Simulation summary

| Crystal | Space group | Case | Functional | Surface formation energy of the most stable termination of the (100) facet at the upper limit of the actinium chemical potential [J m-2] | Work function Φ of the lowest-energy (100) surface termination at the Ac-rich limit [eV] |
|---|---|---|---|---|---|
| AcNi2As2 | Pnma | face: (1 0 0), rich: Ac | r²SCAN | 0.86 | 3.54 |